## Sr<sub>2</sub>TeS (P4/mmm)
PBE+D3(BJ) results
remark: doubtful: it includes the strain energy of another functional's geometry
enthalpy of mixing ΔH<sub>mix</sub> from the Fm-3m end members SrS and SrTe: 90.26 meV/atom